DFT results

LC-ωPBE gives Rb3Lu2ScPo6 (C2/m) a bulk modulus K of 30 GPa.
DFT-LDA predicts that Pd substituting for Ni in ZrNiAuAl (P-6m2) (1 in 8) (remark: doubtful: it includes the strain energy of another functional's geometry) has an energy of substitution of -0.5 eV.
r2SCAN meta-GGA gives the Pt₄CuSn(100) surface (#12) (8.8 Å slab) a DOS within ~0.2 eV of EF of 0.648 states/eV per atom.
GGA-PBEsol gives the MoGeSi(110) surface (#123) (6.9 Å slab) a work function φ of 4.3 eV.
HSE06 hybrid DFT predicts that a neutral P vacancy in NiSiP2 (P-4m2) (32-atom cell, from the pure elements) (remark: doubtful: it includes the strain energy of another functional's geometry) has an energy of formation of 2.8 eV.
PET-MAD-S 1.6 (machine-learned potential) predicts that the Ga_{La}× defect in LaCu₂GaGe (#107) (25-atom supercell, referenced to the pure elements) has an energy of formation of 3.7 eV.
HISS predicts that NaNiO₂ (sodium nickel oxide) (#14) has a net spin moment of 0.2 μB per atom.
DFT-LDA predicts that the ScCuOS(112̄0) surface (#166) (9.0 Å slab) has an ionization potential of 5.1 eV.
SevenNet-l3i5 (machine-learned potential) gives the Ge_{C} defect in RbCuC₂ (#131) (substitution level 1/16) an energy of substitution of 2.0 eV.
PET-OMAD-S (machine-learned potential) predicts that SrMgAu5 (I-4m2) has an elastic stiffness coefficient c44 of 22.56 GPa, a ν_VRH of 0.361, a longitudinal sound velocity vl (polycrystalline) of 3.215 km/s, a transverse acoustic velocity vT in polycrystalline form of 1.501 km/s and a Debye temperature from elastic wave velocities of 187.0 K.
rev-vdW-DF2 gives the Ga_{Fe} defect in SrFe₂OS₂ (#59) (25% Ga-doped) (remark: not the ground state) a DOS within ~0.4 eV of EF of 0.500 states/eV per atom, a spin polarisation near the Fermi level of -62.63 %, a net spin magnetic moment per cell of 10.95 μB and a maximum local spin moment of 3.275 μB.
r²SCAN-L gives Cl substituting for Se (site 1 of 2) in Sc2Se3 (C2/m) (1 in 18) (remark: doubtful: it includes the strain energy of another functional's geometry) an energy of substitution of -0.4 eV.